First-principles data

According to HSE06 on r2SCAN geometries, an In atom (with a share of the trapped electrons; neighbours O at 2.13, 2.14 and 2.53 Å; nearest metal Ga at 2.77 Å; 3.12 Å from the defect) at interstitial H (charge -1; as a hydroxyl; nearest metals Ga at 2.4 Å, Zn at 2.5 Å, In at 3.1 Å, Ga at 3.4 Å and Zn at 3.6 Å) in InGaZnO₄ (amorphous, low density, 5.53 g/cm³) (remark: such values missed their lab check, which had only other elements; a learned potential made the glass; metals trap two of the electrons, and in HSE06 such forms are almost never as stable as charge +1; includes a lasting rearrangement of the glass) has a nuclear quadrupole interaction constant C_Q(¹¹⁵In) of 403 MHz and a η (EFG) of 0.68.